DFT results

crystal	case	functional	remark	E_ads per H atom (reference ½ H2 gas, exothermic < 0) [eV]
layer of atomic H on the ferromagnetic Ni(111) surface	10.5 at./nm² of H	BEEF-vdW on rescaled rev-vdW-DF2 geometries	the same calculation in rev-vdW-DF2 missed its lab check on pure metals	-0.34